Calculated properties

Ba1 Bi2 Pd3 (C2/m, monoclinic) by r2SCAN => D(E_F) with spin-orbit interaction 0.50 per eV per atom
Hf1 Ti2 Zn3 (P-3m1, trigonal) by r2SCAN => D(E_F) with spin-orbit interaction 0.24 per eV per atom, atomisation energy per atom including spin-orbit effects 3.51 eV atom⁻¹
Ba4 I2 Se1 Te1 (P2/m, monoclinic) by r²SCAN+rVV10 => D(E_F) with spin-orbit interaction 0.46 per eV per atom
Fe1 Nb6 Sn2 (P-62m, hexagonal) by r2SCAN => D(E_F) with spin-orbit interaction 0.62 per eV per atom